Calculated properties

Ti2MoSi2 in #127 was studied in r2SCAN, where its plasma energy equals 2.62 eV, its vF,rms equals 3.46 ×10⁵ m/s, its bulk resistivity × electron mean free path equals 26.0 ×10⁻¹⁶ Ω m², its minimum plasma energy ħω_p equals 2.57 eV, its max. plasma freq. equals 2.70 eV and its ρλ product along the best axis equals 23.9 ×10⁻¹⁶ Ω m².
Within r2SCAN+U, Mg3VO4 in #221 is found to have a V 3d PDOS per atom integrated over occupied states of 3.6, a band center ε_3d − E_VBM of occupied V states of -1.31 eV, an O 2p PDOS per atom integrated over occupied states of 5.4 and a band center ε_2p − E_VBM of occupied O states of -5.33 eV.
As measured, Sr2NiTeO6 (monoclinic double perovskite, C2/m) has a Néel temperature of 35 K (powder). As measured, Sr2NiTeO6 (phase not stated) has a Curie-Weiss temperature of -210 K (nanostructure, nanocrystalline sample, magnetic susceptibility). Within r2SCAN+U, Sr2NiTeO6 in #87 is found to have a TN of 40 K, a molecular-field ordering temperature of 59 K, a Weiss temperature of -105 K, a magnon bandwidth of 22 meV, a max. magnon speed of 13 km/s and a minimum spin-wave velocity of 6.1 km/s.
Within r2SCAN, LuPtSn in #189 is found to have an unscreened Drude ħω_p of 3.26 eV, a smallest eigenvalue of the unscreened plasma frequency tensor of 2.52 eV, a lowest plasmon energy of 14.88 eV, a solar-weighted absorptance of an optically thick sample of 49 %, a fraction of daylight transmitted by a 10-nm-thick film of 24 % and a bandwidth of hyperbolic dispersion of 0.00 eV.
Within r2SCAN, SrIrSn2 in #63 is found to have a mean Bader atomic volume of strontium of 19.2 Å³, a mean Bader atomic volume of iridium of 26.5 Å³ and a mean Bader atomic volume of tin of 25.8 Å³.
Within HSE06, BaZnMnTe3 in #63 is found to have a calculated band gap of 1.68 eV.
K2Pb2Ti2O7 in #147 was studied in r2SCAN, where its electron effective mass mn* (density of states) equals 1.1 m0, its NC (300 K) equals 3e+19 per cm³, its ΔE to next CB equals 0.68 eV, its effective hole mass equals 1.4 m0, its mdh* equals 1.3 m0 and its valence band effective density of states Nv at room temperature equals 3.7e+19 per cm³.
YPd2Al2 in #129 was studied in r2SCAN, where its ρλ product along the least favorable axis equals 18.5 ×10⁻¹⁶ Ω m².